Calculated properties

At the r2SCAN+U+rVV10 level, C10H20MnO12 (space group P-1) shows an electron density of states mass of 3.4 m_e, an effective density of conduction states at 300 K of 1.5e+20 per cm³, a distance to the next conduction band of its spin of 0.73 eV, a distance to the conduction bottom of the other spin of 0.00 eV, a hole mass of 5.7 m_e and a hole density of states mass of 4.1 m_e. At the DFT (r2SCAN) level, Ga9Y3Zn2 (space group Immm, No. 71) shows a unscreened plasma energy of free electrons of 4.42 eV, a least unscreened plasma energy over polarisations of 4.17 eV, a lowest plasmon of 14.21 eV, a plasmonic quality −ε1/ε2 at 633 nm of 0.13, a sunlight absorbed by an opaque piece of 34 % and a daylight through a 10 nm film of 15 %. According to DFT (r2SCAN), Ir2NiSn4 (space group R-3m, No. 166) has a colour CIELAB (L*) of 76, a colour CIELAB (a*) of 0.00, a colour CIELAB (b*) of 1 and a colour CIELAB (C*) of 1. According to DFT (r2SCAN), Al2InZr2 (space group P4/mbm, No. 127) has a field gradient Vzz (Zr) of -7.02 ×10²¹ V/m², a field gradient's asymmetry (Zr) of 0.95, a quadrupole coupling size (Zr) of 29.9 MHz, a highest NQR line (Zr) of 7.96 MHz, a field gradient Vzz (In) of 0.27 ×10²¹ V/m² and a field gradient's asymmetry (In) of 0.00. According to DFT (r2SCAN), ScIr5P (space group P4/mmm) has an interband ε2 (0.5 eV) of 60, an interband ε2 (0.75 eV) of 52, an interband ε2 (1 eV) of 52, an interband ε2 (1.25 eV) of 32, an interband ε2 (1.5 eV) of 30 and an interband ε2 (2 eV) of 20. At the DFT (r2SCAN) level, CeO6PbW (space group P-31c, No. 163) shows a calculated band gap of 1.42 eV. At the r2SCAN+rVV10 level, GdSiTe3 (space group R-3) shows an electron density of states mass of 2.9 m_e, an effective density of conduction states at 300 K of 1.3e+20 per cm³, a distance to the next conduction band of its spin of 0.16 eV, a hole mass of 1.4 m_e, a hole density of states mass of 2.9 m_e and an effective density of valence states at 300 K of 1.2e+20 per cm³. At the hybrid DFT (HSE06) level, K3NiNp2O9 (space group P-3m1, No. 164) shows a calculated least direct gap of 1.36 eV. According to DFT (r2SCAN), CoPdSn4 (space group R-3m) has a states at Fermi level with spin-orbit coupling of 0.33 per eV per atom. At the DFT (r2SCAN) level, Ti3C2S (space group P63/mmc) shows a colour CIELAB (L*) of 71, a colour CIELAB (a*) of 4, a colour CIELAB (b*) of 2 and a colour CIELAB (C*) of 4. According to DFT (r2SCAN), Cu8TeS4 (space group Cm) has a volume of 17.9 Å³/atom. At the r2SCAN+rVV10 level, AgBr6Fr2Tb (space group Fm-3m, No. 225) shows an electron effective mass of 0.30 m_e.